rVV10 predicts that sulphur dioxide (SO₂) (P2₁2₁2₁) (at a pressure of 8 GPa) has a calculated band-gap energy of 1.93 eV.
hybrid DFT (HSE06) gives RbNaLiP (R3m) a calculated minimum direct band gap of 0.645 eV.
DFT (r2SCAN) predicts that ThCr2Si2-type SrRh₂As₂ (+2.4% uniaxial strain parallel to [001]) (remark: without LO-TO splitting) has a highest phonon wavenumber at q = 0 (without LO–TO splitting) of 249 1/cm.
DFT (r2SCAN) gives MgAl₂TiO₆ (R3̄) a formation energy of -3.17 eV/atom.
EAM (force field) gives Ta6NiPt (Pm-3) a v_t (polycrystal) of 1.633 km s⁻¹ and an elastic Debye temperature θ_D of 211.6 K.
HISS gives MoZn₂Al (P4/mmm) (shear strain of +4.5% between the [100] and [001] directions) a calculated band-gap energy of 0.00 eV.
SCAN predicts that PdC₂ (Pa3̄) (remark: doubtful: it includes the strain energy of another functional's geometry) has a formation energy of 1.07 eV/atom.
r2SCAN+rVV10 predicts that Ni2CuAl (I-4m2) has a DOS within ~0.2 eV of E_F of 0.489 states/eV per atom, an average electron speed at the Fermi level of 4.953 10⁵ m/s, a Drude ħω_p (rms average over x, y and z) of 5.588 eV, an intraband plasma frequency ω_p (E ∥ ab) of 4.828 eV, a c-axis unscreened plasma energy of 6.859 eV and a ρ_0λ averaged over transport directions of 8.795 10⁻¹⁶ Ω m².